First-principles data

DFT-PBEsol run on monoclinic Y2SeS2 [C2/c] finished: mean electronic dielectric constant ε∞ = 6.823, polarization-averaged long-wavelength refractive index = 2.612
r2SCAN+D3(BJ)-ATM run on ZnGa2Se2Te2 [P1] finished: mean electronic dielectric constant ε∞ = 7.929, polarization-averaged long-wavelength refractive index = 2.816
DFT-r2SCAN run on orthorhombic B2PAs [Pmc21] (remark: doubtful) finished: mean electronic dielectric constant ε∞ = 8.975, polarization-averaged long-wavelength refractive index = 2.996
r2SCAN+D3(BJ) run on tetragonal YScV2O8 (yttrium scandium vanadium oxide) [I-4] finished: mean electronic dielectric constant ε∞ = 5.078, polarization-averaged long-wavelength refractive index = 2.253, optical anisotropy Δn (ne − no) = -0.125
DFT-PBEsol run on rhombohedral RbRhS2 (rubidium rhodium sulfide) [R3m] (remark: doubtful) finished: mean electronic dielectric constant ε∞ = 10.10, polarization-averaged long-wavelength refractive index = 3.178
r2SCAN+D3(BJ)-ATM run on rhombohedral MgCd2WO6 (magnesium cadmium tungsten oxide) [R3], at 10 GPa finished: mean electronic dielectric constant ε∞ = 4.951, polarization-averaged long-wavelength refractive index = 2.225, optical anisotropy Δn (ne − no) = -0.038
DFT-r2SCAN run on cubic ordered Hg0.25Zn0.75Se [P-43m] (remark: doubtful: two programs disagree under PBEsol) finished: mean electronic dielectric constant ε∞ = 7.446, polarization-averaged long-wavelength refractive index = 2.729
DFT-r2SCAN run on monoclinic KSePS [Cc] finished: mean electronic dielectric constant ε∞ = 4.508, polarization-averaged long-wavelength refractive index = 2.123
DFT-PBEsol run on BeZn4Se2Te3 [Cm] (remark: doubtful) finished: mean electronic dielectric constant ε∞ = 8.227, polarization-averaged long-wavelength refractive index = 2.868
SG4 run on monoclinic ordered Sr0.5Ca0.5AlSiO4F [C2], -2.25% biaxial strain in the (010) plane finished: mean electronic dielectric constant ε∞ = 2.982, polarization-averaged long-wavelength refractive index = 1.727
DFT-PBEsol run on LaTaN2Se [P4mm] (remark: doubtful) finished: mean electronic dielectric constant ε∞ = 10.26, lattice thermal conductivity at 300 K, averaged over x, y and z = 13.31 W/m-K, κL (⊥ c, 300 K) = 17.23 W/m-K, c-axis lattice thermal conductivity at 300 K = 5.476 W/m-K, average lattice thermal conductivity of the isotopically pure crystal at 300 K = 13.49 W/m-K, polarization-averaged long-wavelength refractive index = 3.203
DFT-PBEsol run on orthorhombic SiTeS [I212121] (remark: doubtful) finished: mean electronic dielectric constant ε∞ = 7.668, polarization-averaged long-wavelength refractive index = 2.769
DFT-PBEsol run on KRbNa2ZrTe4 [P2] finished: mean electronic dielectric constant ε∞ = 4.359, polarization-averaged long-wavelength refractive index = 2.088
r2SCAN+D3(BJ)-ATM run on monoclinic YLaRbKTe4 [P2/m] finished: mean electronic dielectric constant ε∞ = 5.682, polarization-averaged long-wavelength refractive index = 2.384
DFT-r2SCAN run on trigonal Sn2TiSr2BaO9 [P3m1] finished: mean electronic dielectric constant ε∞ = 4.413, polarization-averaged long-wavelength refractive index = 2.101, optical anisotropy Δn (ne − no) = -0.013
r2SCAN+D3(BJ) run on LiNbO3-type ZnGeO3 [R3c], +3.6% shear strain between [1-100] and [11-20] finished: mean electronic dielectric constant ε∞ = 4.297, polarization-averaged long-wavelength refractive index = 2.073
DFT-r2SCAN run on orthorhombic CaMg2CdO4 (calcium magnesium cadmium oxide) [Cmmm], +3% biaxial strain in the (001) plane finished: mean electronic dielectric constant ε∞ = 3.747, polarization-averaged long-wavelength refractive index = 1.936
DFT-PBEsol run on NaPtPO4 [I4/mcm] finished: mean electronic dielectric constant ε∞ = 3.263, polarization-averaged long-wavelength refractive index = 1.806, optical anisotropy Δn (ne − no) = 0.557
DFT-PBEsol run on Mg2CdTe3 [Cc] finished: mean electronic dielectric constant ε∞ = 6.430, polarization-averaged long-wavelength refractive index = 2.536
DFT-PBEsol run on tetragonal Zr2HfSiO8 [I-42m] finished: mean electronic dielectric constant ε∞ = 4.940, polarization-averaged long-wavelength refractive index = 2.223, optical anisotropy Δn (ne − no) = -0.083
DFT-r2SCAN run on cubic PdTl2Br6 (palladium thallium bromide) [Fm-3m] (remark: doubtful) finished: mean electronic dielectric constant ε∞ = 5.844, polarization-averaged long-wavelength refractive index = 2.417
DFT-PBEsol run on orthorhombic Ca2PtO4 (calcium platinum oxide) [Imma] (remark: doubtful) finished: mean electronic dielectric constant ε∞ = 4.762, lattice thermal conductivity at 300 K, averaged over x, y and z = 12.86 W/m-K, average lattice thermal conductivity of the isotopically pure crystal at 300 K = 12.96 W/m-K, polarization-averaged long-wavelength refractive index = 2.182
AK13 run on rhombohedral AlZnSbTe [R3m], -1% uniaxial strain along [1-100] finished: mean electronic dielectric constant ε∞ = 8.130, polarization-averaged long-wavelength refractive index = 2.851
DFT-PBEsol run on Cs2GeF2Cl4 [I4/mmm], at 3 GPa finished: mean electronic dielectric constant ε∞ = 2.992, polarization-averaged long-wavelength refractive index = 1.730, optical anisotropy Δn (ne − no) = -0.082